First-principles data

Task: estimate the r²SCAN result for Al diffusion along the Σ11 [11̄0] symmetric tilt boundary with a (113) boundary plane in fcc Ir (remark: this method missed its lab check).
Answer: energy of the substitutional Al above the most stable state of Al there 0.00 eV and energy of the pair of substitutional Al and a vacancy on Ir sites above the most stable state of Al there 1.34 eV

Q: What does r²SCAN give for Al diffusion along the Σ13 (431)[-111] symmetric tilt grain boundary in bcc Mo (remark: this method missed its lab check)?
A: The energy of the substitutional Al above the most stable state of Al there is 0.00 eV, the energy of the pair of substitutional Al and a vacancy on Mo sites above the most stable state of Al there is 1.66 eV and the energy of the Al interstitial or interstitialcy above the most stable state of Al there is 1.63 eV.

Task: estimate the r²SCAN result for diffusion of Al along the Cu(111)–W(110) coincidence boundary (10:8 lattice match, 5.3° rotation, strains of -0.3% and -2.3% in W) (remark: this method missed its lab check; an idealized interface).
Answer: energy of the substitutional Al above the most stable state of Al there 0.00 eV and energy of the pair of substitutional Al and a vacancy on Cu sites above the most stable state of Al there 0.86 eV